Computed values

PBEsol gives AlNi2Pt6 [C2/m, #12] a density of electronic states g(E) within roughly 0.2 eV on either side of the Fermi level of 1.190 states/eV per atom, a spin polarisation near the Fermi level of -20.26 %, a Voigt–Reuss–Hill shear modulus of 88.70 GPa, a Hill-averaged Young's modulus of 238.3 GPa, a highest spin moment of any atom of 0.314 Bohr magnetons and a Hill-averaged Poisson ratio of 0.343.
PET-MAD-S 1.6 (machine-learned potential) predicts that a substitutional Te impurity at the Se site in Sc5SeS4 [R-3m, #166] (1/4 substitution) has a substitutional energy of 1.31 eV.
HISS+SOC gives AgScFr2Cl6 [Fm-3m, #225] a calculated E_gap of 5.67 eV.
SCAN+rVV10 predicts that Ag2TeI4 [I4/m, #87] has an electron band mass of 0.65 m₀.
HSE06 predicts that the (10-10) surface of MgCd2Zn3S6 [P31m] (5.9 Å film) has a calculated E_gap of 3.55 eV.
rVV10 gives a substitutional Ca impurity at the vanadium site (5-fold site) in vanadium pentoxide [P-1, #2] (1/8 substitution) an average bond length at the dopant site (5 nearest neighbors) of 2.290 Å and a relative change in volume per atom of 1.173 %.
PBEsol gives the (10-10) surface plane of Ni2Pd [P-3m1, #164] (d_slab = 4.5 Å) a WF of 5.06 eV.
r2SCAN gives the (100) surface plane of CrRuO4 [Cmmm, #65] (d_slab = 12.6 Å) (remark: doubtful) a surface energy γ of 1.16 J/m2.
HSE06 gives the (010) surface plane of AlZnLa [Pnma, #62] (d_slab = 9.3 Å) a WF of 3.37 eV.
HISS gives the (100) surface plane of hafnium germanate [P-42_1m, #113] (d_slab = 4.6 Å) an E_vac − E_VBM of 9.61 eV.
PBEsol+U+SOC predicts that Mn2MgF6 [R-3, #148] has a magnetic moment of 1.11 μB per atom.
LDA gives the (100) surface plane of cadmium metagermanate perovskite [Pnma, #62] (d_slab = 10.6 Å) a calculated E_gap of 1.10 eV.
PET-MAD-S 1.6 (machine-learned potential) gives the (100) surface plane of PdSr2 [I4/mcm, #140] (d_slab = 11.1 Å) a surface energy γ of 0.37 J/m2.
r2SCAN+D3(BJ)-ATM predicts that the neutral Ag vacancy (site 1 of 2) in Ag2CaTeSe4 [Imma, #74] (32-atom supercell) has a density of electronic states g(E) within roughly 0.4 eV on either side of the Fermi level of 0.347 states/eV per atom.
r2SCANh predicts that Ba2UMnS5O [I4mm] (remark: doubtful: it includes the strain energy of another functional's geometry) has an energy of mixing ΔE_mix (reference states: Ba2UMnO6 and Ba2UMnS6, both in space group Fm-3m) of -14.14 meV atom⁻¹.
PBEsol predicts that the (110) surface plane of WTiB2 [Amm2, #38] (d_slab = 5.5 Å) has an average nearest-neighbor distance ⟨d_NN⟩ of 2.045 Å, a geometric slab thickness excluding atomic radii of 4.396 Å and a shortest interatomic distance of 1.788 Å.
WC predicts that the (010) surface of Sc2InN3 [Pmmn] (6.8 Å film) has a calculated minimum direct band gap of 1.380 eV.
optB88-vdW predicts that PtCoFeMn [P4mm, #99] has a density of electronic states g(E) within roughly 0.4 eV on either side of the Fermi level of 1.226 states/eV per atom, a spin polarisation near the Fermi level of 0.84 % and a highest spin moment of any atom of 2.799 Bohr magnetons.
vdW-DF2 gives Y2CuZnAs2O2 [P-4m2] a density of electronic states g(E) within roughly 0.4 eV on either side of the Fermi level of 0.217 states/eV per atom.
HSE06 predicts that a substitutional Te impurity at the As site (next to 4 In) in Ga2In3As2Sb3 [R3m, #160] (1/8 substitution) has a calculated gap between the highest occupied and lowest unoccupied levels of 0.000 eV.
LDA gives the (111) surface plane of δ-titanium hydride (d_slab = 15.2 Å) a WF of 4.50 eV.
r2SCAN+SOC predicts that Ca substituting for Sr in SrAgP [P63/mmc] (1 in 18) has a substitutional energy of 0.21 eV.
r2SCAN gives Sc6S2Se [C2/m, #12] a heat of formation of -1.21 eV per atom.
LDA gives Ta3Nb2Au [Cmmm] (remark: doubtful: it includes the strain energy of another functional's geometry) an energy of mixing ΔE_mix (reference states: Nb5Au and Ta5Au, both in space group Cmmm) of -12.14 meV atom⁻¹.
optB88-vdW gives a substitutional Sb impurity at the Si site in Ag2BaSiSTe3 [Cm, #8] (1/4 substitution) (remark: doubtful: it includes the strain energy of another functional's geometry) a substitutional energy of 1.32 eV.
HSE06 gives NiY2Ge6 [Pm, #6] a density of electronic states g(E) within roughly 0.4 eV on either side of the Fermi level of 0.211 states/eV per atom.
LDA gives a substitutional Pb impurity at the In site (next to 1 P and 3 S) in In5P3S3 [Pm, #6] (1/15 substitution) (remark: doubtful: the moment doesn't fit the electron count, so bands are partly filled on this k-mesh) a total spin moment per cell of 0.544 Bohr magnetons and a highest spin moment of any atom of 0.128 Bohr magnetons.
PET-OMat-S (machine-learned potential) predicts that the (10-10) surface plane of Ti6BP2 [P-62m, #189] (d_slab = 11.3 Å) has a surface energy γ of 1.98 J/m2.
r2SCAN+rVV10 predicts that a sheet of PbMn2I6 [C2/m] (1 layer) has a cleavage energy of 0.19 J/m2.
r2SCAN predicts that Cd3ZnMg2Se4Te2 [Cm, #8] has a cell volume per atom of 28.9 Å3/atom.
r2SCAN+rVV10 gives the (100) surface plane of CoRuLaB2 [I-4m2, #119] (d_slab = 11.3 Å) a density of electronic states g(E) within roughly 0.2 eV on either side of the Fermi level of 0.497 states/eV per atom.
HSE06 predicts that a (0001)-oriented film of Zn6CuZr2 (~11 Å thick, indexed on the ordered crystal's axes, outermost Zn replaced by Mg) has a WF of 3.91 eV.